{"compound": "orthorhombic ordered Sc0.5In0.5N", "space_group": "#31", "method": "GGA-PBEsol", "cell volume per atom [A^3/atom]": 14.8}
{"compound": "trigonal Ni2AlCo3", "space_group": "#156", "method": "PET-OMat-S (machine-learned potential)", "cell volume per atom [A^3/atom]": 11.3}
{"compound": "monoclinic In3AlN2PAs", "space_group": "#6", "method": "MACE-MPA-0 (machine-learned potential)", "cell volume per atom [A^3/atom]": 19.2}
{"compound": "tetragonal BeSiSb2", "space_group": "#122", "method": "GGA-PBEsol", "cell volume per atom [A^3/atom]": 24.3}
{"compound": "tetragonal YbCs2Cl4", "space_group": "#139", "system": "pressurized to 1.5 GPa", "method": "SevenNet-0 (machine-learned potential)", "cell volume per atom [A^3/atom]": 34.1}
{"compound": "SrYAgSe3", "space_group": "Cmcm", "method": "GGA-PBEsol", "lowest zone-center optical phonon frequency (negative if imaginary) [1/cm]": 40.11}
{"compound": "BSi2As", "space_group": "I-42d", "system": "+1.5% biaxial strain in the (001) plane", "method": "GGA-PBEsol", "cell volume per atom [A^3/atom]": 16.5}
{"compound": "Y4AsBiSb2", "space_group": "Cmmm", "system": "-3.6% biaxial strain in the (001) plane", "method": "GGA-PBEsol", "computed band gap Eg [eV]": 0.00}
{"compound": "tetragonal GaBa2", "space_group": "#139", "method": "r²SCAN", "cell volume per atom [A^3/atom]": 44.0}
{"compound": "rhombohedral RuIr2Ba", "space_group": "#160", "system": "lattice parameters set to BaIr2Ni values", "method": "r²SCAN", "density of electronic states g(E) within roughly 0.2 eV on either side of the Fermi level [states/eV per atom]": 1.164, "⟨vF⟩ [10⁵ m/s]": 2.591}
{"compound": "rhombohedral Mg3BaC4N8", "space_group": "#166", "method": "GGA-PBEsol", "remark": "doubtful: the cell and its end members may not have kept one structure", "ΔE_mix vs. R-3m MgCN2 and R-3m BaCN2 [meV atom⁻¹]": 99.27}
{"compound": "LiN3", "space_group": "I4/mcm", "method": "HSE", "computed minimum direct energy gap [eV]": 4.735, "reciprocal of the direction-averaged inverse hole effective mass [mₑ]": 1.212}
{"compound": "SrPb5Te6", "space_group": "C2/m", "method": "r²SCAN", "shortest Te nearest-neighbour distance [Å]": 3.255, "d_max from Te to its first coordination shell [Å]": 3.321}
{"compound": "tetragonal Pd4ZrMg3", "space_group": "#123", "method": "PET-OMat-S (machine-learned potential)", "elastic stiffness constant C44 [GPa]": 55.85, "Hill-averaged Poisson ratio": 0.399}
{"compound": "rhombohedral Al5In2Sb4As3", "space_group": "#160", "system": "pressurized to 3 GPa", "method": "LC-ωPBE+SOC", "cell volume per atom [A^3/atom]": 25.8}
{"compound": "trigonal Cd2Au2YMg", "space_group": "#164", "system": "ε_biax = +1% in the (0001) plane", "method": "r²SCAN", "lattice parameter a [Å]": 4.773, "unit-cell parameter c [Å]": 6.510, "ρ_calc [g/cm³]": 9.464, "mean NN distance [Å]": 2.892, "shortest Cd nearest-neighbour distance [Å]": 2.766, "d_max from Cd to its first coordination shell [Å]": 3.472}